First-principles data

| formula | case | theory | remark | log10 of the binding constant at 25 °C |
|---|---|---|---|---|
| ligand substitution in aqueous medium according to [Cu(H2O)4]⁺ + C5H10NO2S⁻ → [Cu(C5H10NO2S)(H2O)2] + 2 H2O | ligand, in any protonation state: L-methioninate | r2SCAN-D4/SMD//B3LYP-D4 with no outer waters | the same calculation in ωB97M-V/SMD missed its lab check; the method's mean absolute error on like measurements is 10.1 log units | 17.3 |